Simulation summary

Task: estimate the r²SCAN result for Ca₂Y₃Ge₃ (P6₃/mcm).
Answer: max. atomic moment 0.08 μ_B, μ0M 0.05 T and absolute spin polarisation at the Fermi level 38 %

Q: What does r²SCAN give for NbCoB (Pnma)?
A: The computed E_gap is 0.00 eV.

Q: What does r2SCAN+rVV10 give for BiTe₂O₅Cl (P4/mmm)?
A: The lowest optical phonon frequency is -105 cm-1 and the maximum phonon frequency ω_max at Γ (with NAC) is 625 cm-1.

Task: estimate the r²SCAN result for SnBrF (Aem2).
Answer: magnetic moment 0.00 μ_B/atom